DFT results

| Formula | Space group | System | Method | Remark | Result | lab value |
|---|---|---|---|---|---|---|
| romarchite (tin(II) oxide) | - | +3.6% equibiaxial strain in (001), other strain components zero | PBE+D3 | - | calculated energy gap 0.78 eV | unstrained SnO (P4/nmm): band gap 0.7 eV (indirect, approximate) |
| FeTa4Te4Se4 | F-43m, No. 216 | - | DFT (PBEsol) | not the ground state | formation energy from the elements -0.47 eV atom⁻¹ | - |
| iron disilicide (FeSi2) | P4/mmm, No. 123 | - | PET-OMat-S (machine-learned potential) | - | compression modulus 173 GPa | bulk modulus 182 GPa (α) |
| NbSF2 | P4/mmm, No. 123 | (001) biaxial strain, ε = -4.5% | MS2 | - | volume 17.8 Å3/atom | - |
| ordered VSe1.5Te0.5 | - | isolated sheet, using the Mo2Se3Te cell parameters | hybrid DFT (HSE06) | doubtful: the run may have ended in a false, metastable or unconverged electronic or spin state | VBM depth below vacuum 5.25 eV | - |
| GeZrO3 | Pm-3m, No. 221 | - | DFT (PBEsol) | - | formation energy from the elements -2.11 eV atom⁻¹ | - |
| yttrium orthotantalate (YTaO4) | P-4m2, No. 115 | - | DFT (r2SCAN) | doubtful | conduction-band effective mass 0.74 m_e | - |
| Zn3PAs | P-6m2 | - | SCAN | - | calculated energy gap 0.00 eV | - |
| Ti2ZrN3 | C2/m, No. 12 | (010) biaxial strain, ε = +2.4% | DFT (LDA) | - | electronic DOS in a window of about ±0.4 eV centered on the Fermi energy 0.413 states/eV per atom | - |
| CoRhAl2 | P4/mmm | - | DFT (PBE) | - | frequency of the lowest Γ-point optical mode (negative values denote imaginary frequencies) 164.2 cm⁻¹ | - |
| Sc2GeSb2Se7 | P-3m1, No. 164 | (0001) biaxial strain, ε = -1.5% | rev-vdW-DF2 | - | strain-induced change in total energy 3.698 meV/atom; direction-averaged in-plane stress σ_ip (positive for tension) -1.556 GPa | - |
| MgZn4O5 | P3m1 | +2% uniaxial strain along [1-100] | PET-OMat-S (machine-learned potential) | - | volume 12.5 Å3/atom | - |